NbHf4CN4 [Cm], neutral Nb_{Hf} (site 4 of 4), 30-site supercell by r²SCAN → electronic DOS in a window of about ±0.4 eV centered on the Fermi energy 0.294 states/eV per atom
Ir3Cr [Pmmn], neutral V_{Ir} (site 1 of 2), 32-site supercell by r2SCAN+rVV10 → electronic DOS in a window of about ±0.4 eV centered on the Fermi energy 0.781 states/eV per atom, spin polarisation of the electronic states near the Fermi level 21.22 %, net spin magnetic moment per cell 6.53 Bohr magnetons, max. atomic spin moment ms 1.970 Bohr magnetons
Hf2TiV2S10 [P-3m1] by MVS → electronic DOS in a window of about ±0.4 eV centered on the Fermi energy 0.312 states/eV per atom, spin polarisation of the electronic states near the Fermi level 83.36 %, max. atomic spin moment ms 1.211 Bohr magnetons
Y3Zr2N4 [P-3m1], neutral Zr vacancy, 36-atom cell by mTASK → electronic DOS in a window of about ±0.4 eV centered on the Fermi energy 0.329 states/eV per atom
Al5Ni3Pt2 [P4/mmm], neutral V_{Ni} (14-fold site), 40-site supercell by r2SCAN+rVV10 → electronic DOS in a window of about ±0.4 eV centered on the Fermi energy 0.377 states/eV per atom
yttrium tetraboride [P4/mbm], Bi_{Y}, 1 of 8 replaced by rev-vdW-DF2 → electronic DOS in a window of about ±0.4 eV centered on the Fermi energy 0.114 states/eV per atom
Nb5Se4 [I4/m], S_{Se}, 1 of 12 replaced by r²SCAN → electronic DOS in a window of about ±0.4 eV centered on the Fermi energy 0.525 states/eV per atom
Sn3Ge2 [Cm] by HSE06 → electronic DOS in a window of about ±0.4 eV centered on the Fermi energy 0.045 states/eV per atom
TiTaNb [P3m1], neutral Ta vacancy, 27-atom cell by r²SCAN → electronic DOS in a window of about ±0.4 eV centered on the Fermi energy 1.346 states/eV per atom
Mo3TiTe8 [P-6m2], neutral V_{Te} (site 1 of 4), 36-site supercell by r2SCAN+rVV10 → electronic DOS in a window of about ±0.4 eV centered on the Fermi energy 0.332 states/eV per atom
Cu2Mg2Ca [P-1] by r²SCAN → electronic DOS in a window of about ±0.4 eV centered on the Fermi energy 0.454 states/eV per atom, Voigt–Reuss–Hill shear modulus 22.69 GPa, modulus of elasticity (Hill average) 58.51 GPa, Poisson's ratio from the Hill-averaged bulk and shear moduli 0.289, polycrystalline P-wave velocity 4.766 km s⁻¹, speed of sound (shear waves, polycrystal) 2.595 km s⁻¹
NiAg4Fe5 [Pmmm] by GAM → electronic DOS in a window of about ±0.4 eV centered on the Fermi energy 0.862 states/eV per atom, spin polarisation of the electronic states near the Fermi level -69.37 %, max. atomic spin moment ms 2.988 Bohr magnetons